1. La1 S6 Sn3 in P21/m: r²SCAN+rVV10 N(EF) 0.40 per eV per atom
2. CuNiSe2 in P-1: DFT (r2SCAN) N(EF) 0.37 per eV per atom
3. As2 Cu1 Pd1 Sr1 in P4/nmm: DFT (r2SCAN) N(EF) 0.28 per eV per atom
4. As2 La4 S1 Sb1 in Imma: r²SCAN+rVV10 N(EF) 0.29 per eV per atom
5. Cu2 Pd8 V1 in C2/m: DFT (r2SCAN) N(EF) 0.80 per eV per atom
6. Pd5In2Al in Pbam: DFT (r2SCAN) N(EF) 0.35 per eV per atom
7. La2Zn3In3 in Pmmm: DFT (r2SCAN) N(EF) 0.51 per eV per atom
8. Al3 Ge2 Ni1 Zr3 in P-62m: DFT (r2SCAN) N(EF) 0.49 per eV per atom
9. La2AuZn in Pmma: DFT (r2SCAN) N(EF) 0.78 per eV per atom
10. Ba1 Pt1 in P63/mmc: DFT (r2SCAN) N(EF) 0.25 per eV per atom
11. SrCuZnGa2 in I-4m2: DFT (r2SCAN) N(EF) 0.43 per eV per atom
12. Hf1 Rh1 Zr2 in P4/mmm: DFT (r2SCAN) N(EF) 1.03 per eV per atom
13. Co2 Ir1 in Cm: DFT (r2SCAN) N(EF) 0.78 per eV per atom
14. Ba1 Nb2 O6 Ti2 in P4/mmm: r²SCAN+U N(EF) 0.16 per eV per atom
15. CrRhAs2 in Pmc21: DFT (r2SCAN) N(EF) 0.38 per eV per atom
16. S1 Sn1 Zr3 in Pnma: DFT (r2SCAN) N(EF) 0.41 per eV per atom
17. La2 Pt1 Rh1 in Amm2: DFT (r2SCAN) N(EF) 0.51 per eV per atom
18. C2 La1 Ru1 in Amm2: DFT (r2SCAN) N(EF) 0.36 per eV per atom
19. Al2 Nb1 Zr3 in P-3m1: DFT (r2SCAN) N(EF) 0.71 per eV per atom
20. G-phase Ta6Fe16Si7: DFT (r2SCAN) N(EF) 0.55 per eV per atom
21. Fe4 Pd1 Zr5 in P4/mmm: DFT (r2SCAN) N(EF) 0.78 per eV per atom
22. Fe1 Ga2 La1 in Cmcm: DFT (r2SCAN) N(EF) 0.51 per eV per atom
23. Ag5 Ba4 Pd2 in P2/m: DFT (r2SCAN) N(EF) 0.37 per eV per atom
24. Co19 La5 in R-3m: DFT (r2SCAN) N(EF) 1.00 per eV per atom
25. Ca4 Mg1 Sr4 in I4/mmm: DFT (r2SCAN) N(EF) 1.27 per eV per atom
26. Ir1 Mg8 Ni2 in C2/m: DFT (r2SCAN) N(EF) 0.38 per eV per atom
27. LaSnS in P4/nmm: r²SCAN+rVV10 N(EF) 0.47 per eV per atom
28. Co3 Cu1 La6 in P21/m: DFT (r2SCAN) N(EF) 0.62 per eV per atom
29. Pd2 Sb1 Te1 in P-6m2: DFT (r2SCAN) N(EF) 0.49 per eV per atom
30. CuAl2 (copper dialuminide) in I41/amd: DFT (r2SCAN) N(EF) 0.30 per eV per atom
31. Y5PtZn4 in P4/mmm: DFT (r2SCAN) N(EF) 0.76 per eV per atom
32. Mn2 Mo1 N1 Pt1 in P4/mmm: DFT (r2SCAN) N(EF) 0.71 per eV per atom